Calculated properties

r2SCAN run on Mg₀.₇₅Cu₀.₂₅O (space group Fm-3m, No. 225), random solid solution finished: site-averaged size of the atomic-sphere spin moment on oxygen = 0.05 μ_B
r2SCAN run on Ir1 Ru2 V1 (space group Amm2, No. 38) finished: EFG V_zz (Ir) = -0.99 ×10²¹ V/m², η of the EFG at Ir = 0.80, magnitude of e²qQ/h at the Ir site = 19.6 MHz, highest nuclear quadrupole resonance frequency of iridium = 10.8 MHz